First-principles data

Crystal & Space group & Functional & Remark & Result \\
\hline
B19 WIr & Pmma, #51 & r²SCAN & not checked against measurements & square of the intraband plasma energy along the a axis 45.8 eV²; b-axis Drude plasma energy squared 49.0 eV²; square of the intraband plasma energy along the c axis 39.3 eV² \\
Ta3Be2 & P4/mbm, #127 & PBEsol & not checked against measurements & square of the intraband plasma energy along the a axis 16.5 eV²; square of the intraband plasma energy along the c axis 30.6 eV² \\